Computed values

r²SCAN+rVV10 predicts that InNSc2Y (space group P4/mmm) (-1.5% isotropic strain within the (100) plane) has a density of states within about 0.2 eV of the Fermi energy of 0.458 states/eV per atom. DFT-LDA gives Ni7Zn (space group Fm-3m) (remark: doubtful: it includes the strain energy of another functional's geometry) a formation energy of -0.1 eV atom⁻¹. SevenNet-l3i5 (machine-learned potential) gives GdP2Pd2 (space group I4/mmm) a formation energy of -1.0 eV atom⁻¹. DFT (PBEsol) predicts that PtO2 (space group Pa-3) (+1.2% biaxial strain in the (111) plane) has an atomic volume of 10 Å^3/atom. optB86b-vdW gives Al4SnC2Se (space group P-6m2) a computed E_gap of 0.0 eV. optB88-vdW predicts that CdKRbTe (space group F-43m) has a conduction-band effective mass of 0.36 m₀. r²SCAN+rVV10 predicts that Se4TiZr (space group P2/m) has a formation energy of -1.4 eV atom⁻¹. HSE06 hybrid DFT gives CaCoMoO6Sr (space group P4/n) a maximum local spin moment of 2.699 μ_B. rev-vdW-DF2 predicts that L12 YPd3 (space group Pm-3m) has a softest optical mode frequency at q = 0 (negative if unstable) of 124.8 1/cm. PET-OMat-S (machine-learned potential) gives GdTe2 (space group P4/nmm) (uniaxial strain ∥ [001]: +2%) an atomic volume of 30 Å^3/atom. mTASK predicts that Be5Fe (space group F-43m) (spins alternating (111) planes) has a net magnetic moment μ of 0.0 μB/atom. r2SCAN meta-GGA predicts that BrCoLaNb2O7 (space group P4/mmm) (+0.75% isotropic strain within the (001) plane) has a lattice parameter a of 3.917 Å, a length of lattice vector c of 11.76 Å, a mass per unit volume of 5.300 g/cm3, an average nearest-neighbor distance of 2.056 Å, a min. Br–1NN distance of 2.769 Å and a distance from bromine to the furthest atom in its first coordination sphere of 2.769 Å. MACE-MPA-0 (machine-learned potential) gives GeLi2Se3 (space group Cm) a formation energy of -0.7 eV atom⁻¹. r2SCAN meta-GGA predicts that Ba3O3S4Ta2 (space group P63) has a formation energy of -2.4 eV atom⁻¹. DFT-LDA predicts that La2LiAuIn4 (space group Amm2) has a density of states within about 0.2 eV of the Fermi energy of 0.532 states/eV per atom. r2SCAN meta-GGA gives Ga3InO6 (space group Cm) an atomic volume of 12 Å^3/atom.